Computed values

compound	symmetry	theory	result
ε-V₄Ag₂O₁₁	-	r2SCAN+U	magnetic moment per atom 0.00 Bohr magnetons per atom
HgCs₂Br₂Cl₂	I4/mmm, tetragonal	r2SCAN+rVV10	heat of formation -1.60 eV per atom